Pd4GeSi [No. 62]; r2SCAN; density 9.96 g/cc; ΔE vs. competing phases 2 meV per atom; cohesive energy Ec 4.78 eV atom⁻¹; density of states at the Fermi level 0.21 per eV per atom
BaSc2F8 [No. 12]; r2SCAN; density 4.66 g/cc; ΔE vs. competing phases 16 meV per atom; cohesive energy Ec 5.81 eV atom⁻¹
Zr4CN3 [No. 65]; r2SCAN; density 7.06 g/cc; ΔE vs. competing phases 2 meV per atom; cohesive energy Ec 7.33 eV atom⁻¹; density of states at the Fermi level 0.29 per eV per atom
Li7Hg2 [P-3m1]; r2SCAN; density 4.77 g/cc; ΔE vs. competing phases 5 meV per atom; cohesive energy Ec 1.58 eV atom⁻¹; density of states at the Fermi level 0.44 per eV per atom
HgIn4As4Se [No. 160]; r²SCAN+rVV10; density 6.09 g/cc; ΔE vs. competing phases 10 meV per atom; cohesive energy Ec 2.97 eV atom⁻¹; density of states at the Fermi level 0.00 per eV per atom
orthorhombic BiSbSe3 [No. 62]; r²SCAN+rVV10; density 6.72 g/cc; ΔE vs. competing phases 5 meV per atom; cohesive energy Ec 3.03 eV atom⁻¹
Zr2AlC MAX phase; r2SCAN; density 5.29 g/cc; ΔE vs. competing phases 49 meV per atom; cohesive energy Ec 6.38 eV atom⁻¹; density of states at the Fermi level 0.29 per eV per atom [experiment: density = 5.3 g/cm³ (theoretical density from lattice parameters)]
Hf4Co7Ge6 [Im-3m]; r2SCAN; density 10.93 g/cc; ΔE vs. competing phases -36 meV per atom; cohesive energy Ec 5.32 eV atom⁻¹; density of states at the Fermi level 0.37 per eV per atom
Ca5TeS4 [No. 139]; r2SCAN; density 3.02 g/cc; ΔE vs. competing phases 66 meV per atom; cohesive energy Ec 4.74 eV atom⁻¹
Mg4Te3Se [No. 121]; r²SCAN+rVV10; density 3.70 g/cc; ΔE vs. competing phases 15 meV per atom; cohesive energy Ec 3.31 eV atom⁻¹
Ta2Tc [I4/mmm]; r2SCAN; density 15.32 g/cc; cohesive energy Ec 7.84 eV atom⁻¹; density of states at the Fermi level 0.334 per eV per atom
BiCuP2S6 [R-3]; r²SCAN+rVV10; density 3.94 g/cc; ΔE vs. competing phases 17 meV per atom; cohesive energy Ec 3.58 eV atom⁻¹
Ca3PdPt8 [No. 160]; r²SCAN+rVV10; density 13.86 g/cc; ΔE vs. competing phases 10 meV per atom; cohesive energy Ec 5.78 eV atom⁻¹; density of states at the Fermi level 0.42 per eV per atom
Sr2Nb16PO28 [Pm], no spin; r2SCAN; density 6.08 g/cc; cohesive energy Ec 6.64 eV atom⁻¹; density of states at the Fermi level 0.17 per eV per atom
Ga2SbAs [No. 122]; r²SCAN+rVV10; density 5.51 g/cc; ΔE vs. competing phases 17 meV per atom; cohesive energy Ec 3.29 eV atom⁻¹
La3YTi4O14 [No. 166]; r2SCAN; density 5.53 g/cc; ΔE vs. competing phases 50 meV per atom; cohesive energy Ec 6.98 eV atom⁻¹
NaP5 [No. 62]; r²SCAN+rVV10; density 2.39 g/cc; ΔE vs. competing phases -2 meV per atom; cohesive energy Ec 3.40 eV atom⁻¹
Cu6Hg3Sb4S12 [No. 146]; r2SCAN; density 5.66 g/cc; ΔE vs. competing phases 16 meV per atom; cohesive energy Ec 3.11 eV atom⁻¹ [experiment: density = 5.88 g/cm³ (gruzdevite, calculated from X-ray cell)]
Y2NpRu3 [P63/mmc]; r2SCAN; density 10.28 g/cc; ΔE vs. competing phases -54 meV per atom; cohesive energy Ec 5.71 eV atom⁻¹; density of states at the Fermi level 0.47 per eV per atom
Ti8ON3 [No. 12]; r2SCAN; density 4.97 g/cc; ΔE vs. competing phases 20 meV per atom; cohesive energy Ec 6.12 eV atom⁻¹; density of states at the Fermi level 0.86 per eV per atom
CaTe [Pm-3m]; r²SCAN+rVV10; density 4.70 g/cc; ΔE vs. competing phases 348 meV per atom; cohesive energy Ec 3.94 eV atom⁻¹ [experiment: CaTe (B1, Fm-3m): density = 4.33 g/cm³; CaTe (Fm-3m): cohesive energy = 662 kJ/mol (heats of formation)]
Mg16PS15 [No. 42]; r²SCANh; density 2.05 g/cc; ΔE vs. competing phases 86 meV per atom
Mg5Se4S [Immm]; r²SCAN+rVV10; density 3.95 g/cc; ΔE vs. competing phases 8 meV per atom; cohesive energy Ec 3.81 eV atom⁻¹
ZrNi5B2 [No. 12]; r2SCAN; density 8.00 g/cc; ΔE vs. competing phases 186 meV per atom; cohesive energy Ec 5.47 eV atom⁻¹; density of states at the Fermi level 0.50 per eV per atom
Mg31ReC48 [Cm]; r2SCAN; density 2.92 g/cc; ΔE vs. competing phases 156 meV per atom; cohesive energy Ec 5.17 eV atom⁻¹
Zn2Sn2SbAs3 [No. 5]; r²SCAN+rVV10; density 5.61 g/cc; ΔE vs. competing phases 14 meV per atom; cohesive energy Ec 2.96 eV atom⁻¹
Bi4Te3S3 [No. 160]; r²SCAN+D4; density 7.14 g/cc; ΔE vs. competing phases 14 meV per atom
Y16HfZr15O56 [R-3m]; r2SCAN; density 5.56 g/cc; ΔE vs. competing phases 53 meV per atom; cohesive energy Ec 7.37 eV atom⁻¹
SrCeO3 [Pnma]; r2SCAN; density 5.74 g/cc; ΔE vs. competing phases 21 meV per atom; cohesive energy Ec 6.29 eV atom⁻¹ [experiment: density = 5.81 g/cm³ (orthorhombic perovskite, 298 K, theoretical density from lattice parameters, X-ray diffraction)]
LaZnSbO [P4/nmm]; r2SCAN; density 6.62 g/cc; ΔE vs. competing phases -70 meV per atom; cohesive energy Ec 4.64 eV atom⁻¹
K2Zn3S4 [No. 72]; r2SCAN; density 3.26 g/cc; ΔE vs. competing phases -4 meV per atom; cohesive energy Ec 3.14 eV atom⁻¹
Ag12Zn11AuIn12Se36 [No. 8]; r²SCAN+rVV10; density 5.75 g/cc; ΔE vs. competing phases 28 meV per atom; cohesive energy Ec 3.19 eV atom⁻¹; density of states at the Fermi level 0.13 per eV per atom